Computed values

We ran r²SCAN+rVV10 on orthorhombic ruthenium diboride (110)/monoclinic magnesium molybdate (110) (remark: this method failed a lab check: work of separation) and found that its work of separation is 0.710 J/m². When cubic lithium selenide (111) grown on hexagonal molybdenum ditelluride (0001) is calculated with r²SCAN+rVV10 with HSE06 band edges, the valence offset (film less substrate) is 0.293 eV and the conduction offset (film less substrate) is 2.76 eV. We ran r²SCAN+rVV10 on C49 zirconium disilicide (010)/cubic rubidium hexachlorotellurate (100) (remark: this method failed a lab check: work of separation) and found that its work of separation is 0.751 J/m². We ran r²SCAN+rVV10 on cubic aluminum arsenide (110)/rhombohedral aluminum fluoride (10-14) and found that its work of separation is 0.915 J/m², its shortest distance across is 1.80 Å and its interface dipole is -1.38 eV. When IrRh<sub>7</sub> [Fm-3m] is calculated with DFT-r2SCAN, the energy of formation is -0.01 eV per atom. We ran r²SCAN+rVV10 on the 2D heterostructure platinum ditelluride/platinum diselenide and found that its binding energy is 15.3 meV/Å², its spacing is 3.52 Å and its interface dipole is -0.187 eV. We ran r²SCAN+rVV10 on the 2D heterostructure magnesium chloride/WTeS and found that its binding energy is 12.1 meV/Å², its spacing is 3.36 Å and its interface dipole is -0.0999 eV. We ran r²SCAN+rVV10 on half-Heusler DyNiSb(100)/tetragonal neodymium oxybromide (001) and found that its work of separation is 0.441 J/m², its shortest distance across is 2.45 Å and its interface dipole is 0.369 eV. When In0.4375Ga0.5625As0.875P0.125/GaAs on GaAs(001) is calculated with HSE06 + spin-orbit coupling, the electron barrier from the first layer into the second is 0.277 eV, the hole barrier from the first layer into the second is 0.106 eV, the calculated first layer's gap is 0.922 eV and the calculated second layer's gap is 1.30 eV. When cubic hafnium oxide (111)/hexagonal sodium antimonide (0001) is calculated with r²SCAN+rVV10, the work of separation is 0.354 J/m², the shortest distance across is 2.40 Å and the interface dipole is 0.366 eV. We ran r²SCAN+rVV10 on Im-3m Na(110) on Pnma Pt2Ge3(001), fit 2 and found that its work of separation is 1.37 J/m², its shortest distance across is 2.89 Å and its contact potential is -1.81 eV. We ran DFT-r2SCAN on orthorhombic Cr<sub>2</sub>B and found that its energy of formation is -0.22 eV per atom. When orthorhombic perovskite potassium niobate (010) grown on orthorhombic perovskite yttrium scandate (001) is calculated with r²SCAN+rVV10 with HSE06 band edges, the valence offset (film less substrate) is -0.567 eV and the conduction offset (film less substrate) is -3.58 eV. When corundum-type chromia(0001) grown on hexagonal molybdenum diselenide (0001) is calculated with r²SCAN+rVV10 with HSE06 band edges, the valence offset (film less substrate) is -1.03 eV and the conduction offset (film less substrate) is 2.11 eV. We ran r²SCAN+rVV10 on Hf-terminated strontium hafnate (101) (orthorhombic perovskite type) covered by palladium(001) and found that its spacing is 2.10 Å. We ran r²SCAN+rVV10 on Fm-3m Ag(100) on Cmce Ba2PdF6(100) (remark: this method failed a lab check: work of separation) and found that its work of separation is 0.533 J/m². We ran r²SCAN+rVV10 on hexagonal ruthenium(10-10)/tetragonal copper gallium diselenide (101) and found that its shortest distance across is 2.43 Å and its interface dipole is -0.301 eV. When delafossite PtCoO<sub>2</sub>(0001)/indium monoselenide (0001) (P-6m2) is calculated with r²SCAN+rVV10 (remark: this method failed a lab check: work of separation), the work of separation is 1.67 J/m². When Fm-3m Au(111) on P-3m1 SrZn2As2(10-11) is calculated with r²SCAN+rVV10 (remark: this method failed a lab check: work of separation), the work of separation is 1.21 J/m². We ran r²SCAN+rVV10 with HSE06 band edges on the 2D heterostructure hafnium diselenide/W<sub>0.25</sub>Mo<sub>0.75</sub>Te<sub>2</sub> and found that its electron barrier from the lower sheet into the upper is -0.993 eV. We ran r²SCAN+rVV10 on bct indium(101)/fcc copper(111) and found that its work of separation is 2.07 J/m², its shortest distance across is 2.58 Å and its contact potential is -0.940 eV. We ran r²SCAN+rVV10 on hexagonal niobium gallium carbide (0001)/cubic tantalum nitride (100) and found that its work of separation is 3.68 J/m², its shortest distance across is 2.07 Å and its contact potential is 1.65 eV. We ran r²SCAN+rVV10 with HSE06 band edges on trigonal germanium dioxide (10-11) grown on silica(100) (P4<sub>1</sub>2<sub>1</sub>2) and found that its valence offset (film less substrate) is -0.398 eV and its conduction offset (film less substrate) is -2.52 eV. We ran r²SCAN+rVV10 with HSE06 band edges on orthorhombic Ba<sub>2</sub>ZnSb<sub>2</sub>(110) grown on rhombohedral RbSmO<sub>2</sub>(10-14) (remark: 4f levels left out) and found that its valence offset (film less substrate) is 2.79 eV and its conduction offset (film less substrate) is -1.48 eV. When the interface of Ge<sub>0.5625</sub>Si<sub>0.4375</sub> with Ge<sub>0.09375</sub>Si<sub>0.90625</sub> (substrate: Ge(110)) is calculated with HSE06 + spin-orbit coupling, the electron barrier from the first layer into the second is -0.303 eV, the hole barrier from the first layer into the second is 0.220 eV, the calculated first layer's gap is 0.894 eV and the calculated second layer's gap is 0.811 eV. When Fd-3m Si(110) on P21/c Ba2TiO4(10-1) is calculated with r²SCAN+rVV10 with HSE06 band edges, the valence offset (film less substrate) is 3.57 eV and the conduction offset (film less substrate) is -1.08 eV. When GaFeMn [Pnma] is calculated with DFT-r2SCAN, the energy of formation is -0.16 eV per atom. We ran a dielectric-dependent hybrid + spin-orbit coupling on the interface of Na<sub>0.5</sub>K<sub>0.5</sub>NbO<sub>3</sub> with strontium stannate (substrate: SrSnO<sub>3</sub>(001)) (remark: this method failed a lab check: barrier for electrons) and found that its electron barrier from the first layer into the second is 0.702 eV. We ran r²SCAN+rVV10 on P63mc CdS(11-20) on Cmcm Al2TiO5(011) and found that its work of separation is 0.381 J/m², its shortest distance across is 2.33 Å and its interface dipole is 0.819 eV. When Pnma TiB(001) on P-6m2 WC(10-10) is calculated with r²SCAN+rVV10, the work of separation is 4.87 J/m², the shortest distance across is 1.59 Å and the contact potential is -1.89 eV. We ran r²SCAN+rVV10 on cubic scandium trialuminide (100)/tetragonal Hf<sub>5</sub>Te<sub>4</sub>(110) and found that its work of separation is 1.34 J/m², its shortest distance across is 2.72 Å and its contact potential is 1.02 eV. We ran DFT-r2SCAN on Mg on InP(001) and found that its interface energy is -0.361 J/m².